First-principles data

compound  symmetry  system  functional  nearest-neighbor Mg–O distance (3 O atoms) [Å]  longitudinal force constant ΦL(Mg–O) for the 3 O atoms nearest to Mg [eV/Å²]  distance between Mg and its 4th closest O neighbour [Å]  Mg–O stretching force constant for the 4th nearest O atom [eV/Å²]  distance between Mg and its 5th closest O neighbour [Å]  Mg–O stretching force constant for the 5th nearest O atom [eV/Å²]
indium gallium zinc oxide (ZnInGaO4)  R3m, no. 160  substitutional Mg impurity at the Ga site (Mg_{Ga}), ordered approximant, net defect charge -1 e  GGA-PBEsol  1.99  5.0  2.03  3.8  2.05  3.2